[r2SCAN with half a core hole] Ga-Zn-O in the amorphous phase (Ga:Zn at. ratio 1:2), O atom (neighbours Ga at 1.85 Å (which has 4 O), Zn at 1.93 Å (4 O), Zn at 1.94 Å (4 O)), pristine, quenched model 7, 1 eV broadening, energies calibrated against the measured ZnO peak (remark: such values missed their lab check; a learned potential made the glass): O K-edge XANES onset energy at σ = 0.25 Mb = 532.20 eV, center of mass of the O K-edge XAS spectrum between 528 and 548 eV = 538.82 eV, E_peak (O K-edge XAS, peak 1 of 2) = 536.7 eV, O K-edge absorption peak energy (2nd of 2 peaks) = 542.0 eV
[LAK with a full core hole on r2SCAN geometries] amorphous InGaZnO4 of low density (5.53 g/cm³), O atom (neighbours Ga at 1.78 Å (which has 4 O), In at 1.98 Å (4 O); 3.89 Å from the defect) at an O vacancy (charge +2; the missing O was bonded to 3 In and 1 Zn; nearest metals In at 2.2 Å, In at 2.4 Å, In at 2.8 Å, In at 3.3 Å and Zn at 3.5 Å), 1 eV broadening, energy scale calibrated to ZnO's measured peak (remark: such values missed their lab check; a learned potential made the glass; includes a lasting rearrangement of the glass): O K-edge XANES onset energy at σ = 0.25 Mb = 530.40 eV, center of mass of the O K-edge XAS spectrum between 528 and 548 eV = 538.14 eV, E_peak (O K-edge XAS, peak 1 of 3) = 533.0 eV, O K-edge absorption peak energy (2nd of 3 peaks) = 535.3 eV, energy of the 3rd of 3 absorption maxima at the oxygen K edge = 542.6 eV